Calculated properties

At the DFT (PBEsol) level, Zn3Ni2PtZr3 (10-10) [P-62m, #189] (film thickness 6.0 Å) shows a work function of 3.6 eV.
According to DFT (PBEsol), Pd2Co (001) [I4/mmm, #139] (film thickness 11.1 Å) has a work function of 5.0 eV.
At the r2SCAN+SOC level, Mo2TaCN2 (11-20) [P-6m2, #187] (film thickness 4.3 Å) shows a work function of 4.2 eV.
At the r2SCAN meta-GGA level, RuRe3 (100) [Imm2, #44] (film thickness 6.8 Å) shows a work function of 4.6 eV.
At the HSE12s level, In4ZrSc5 (110) [P4/mmm, #123] (film thickness 4.6 Å) shows a work function of 3.7 eV.
At the DFT-LDA level, InAg4Au (100) [Cmmm, #65] (film thickness 4.1 Å) (remark: doubtful: the k-mesh, or the interpolation on it, may be too coarse) shows a work function of 4.7 eV.
According to DFT (PBEsol), a nitrogen-for-sulfur substitution in a sheet of GeS (N doping level: 11.1%) (remark: doubtful: a missing or small moment may come from starting with too little spin, or none) has a work function of 5.9 eV.
At the r2SCAN meta-GGA level, Zn3LaCa2 (101) [P4/mmm, #123] (film thickness 10.3 Å) shows a work function of 3.0 eV.
According to r2SCAN+SOC, Zn3Sr (11-20) [R-3m, #166] (film thickness 8.6 Å) has a work function of 3.5 eV.
At the optB88-vdW level, Ga2Pt2SrBa (11-20) [P-3m1, #164] (film thickness 6.5 Å) shows a work function of 3.2 eV.
According to DFT-LDA, Cr2Sr3O8 (100) [C2, #5] (film thickness 12.9 Å) has a work function of 3.0 eV.
At the DFT (PBEsol) level, AlZnPdRh (110) [P4mm, #99] (film thickness 6.4 Å) shows a work function of 4.8 eV.
At the HSE06 hybrid DFT level, the (010) surface of Pd5NiGeSi2 [Amm2] (11.3 Å film) shows a work function of 4.6 eV.
According to N12, the (110) surface of Pt2ZnSi2 [C2/m] (8.2 Å film) has a work function of 4.6 eV.
According to r2SCAN+SOC, Pt2SrSi (11-20) [P6222, #180] (film thickness 4.1 Å) has a work function of 3.1 eV.
According to r2SCAN meta-GGA, Co2MoTi3Si3 (010) [Amm2, #38] (film thickness 16.1 Å) has a work function of 4.1 eV.
At the DFT (PBEsol) level, the (010) surface of RuSnSe [P21/c] (9.4 Å film) shows a work function of 4.5 eV.
At the r2SCAN meta-GGA level, Pt2Ta (001) [Immm, #71] (film thickness 12.7 Å) shows a work function of 5.2 eV.
According to BEEF-vdW, Cu7Rh3 (110) [C2/m, #12] (film thickness 3.5 Å) has a work function of 5.0 eV.
At the HSEsol level, PdVS2 (11-20) [P-6m2, #187] (film thickness 7.7 Å) shows a work function of 4.8 eV.
At the optB88-vdW level, the (11-20) surface of YRhAl4Ge2 [R-3m] (6.1 Å film) shows a work function of 4.5 eV.
At the vdW-DF-C09 level, Au2Pt7 (0001) [P-31m, #162] (film thickness 6.9 Å) shows a work function of 6.0 eV.
According to MS1, the (110) surface of Mg2RhAu [Fm-3m] (6.7 Å film) has a work function of 4.3 eV.
At the r2SCAN+rVV10 level, the (100) surface of Mn2Pd6Ag [C2/m] (8.2 Å film) (remark: not the ground state) shows a work function of 4.4 eV.
According to DFT (PBEsol), the (111) surface of WIr3 [Pm-3m] (8.9 Å film) has a work function of 5.4 eV.
According to HSE12s, Cu3Ni (001) [Pmmn, #59] (film thickness 12.9 Å) has a work function of 4.4 eV.
According to HSE06 hybrid DFT, Rh3W (10-10) [P63/mmc, #194] (film thickness 14.1 Å) has a work function of 4.9 eV.
At the DFT (PBEsol) level, Ga3Ni2Mn (110) [P4/mmm, #123] (film thickness 7.7 Å) shows a work function of 4.7 eV.
At the r2SCAN meta-GGA level, Sn2Au2Sb (010) [Cmc21, #36] (film thickness 18.8 Å) shows a work function of 4.4 eV.
According to SG4, AlRu2Ce2 (010) [Cmce, #64] (film thickness 9.9 Å) has a work function of 2.3 eV.
According to DFT (PBEsol), SnAuSc (10-10) [P63mc, #186] (film thickness 7.8 Å) has a work function of 4.6 eV.
At the r2SCAN meta-GGA level, Au2PtY (100) [I4/mmm, #139] (film thickness 4.1 Å) shows a work function of 4.0 eV.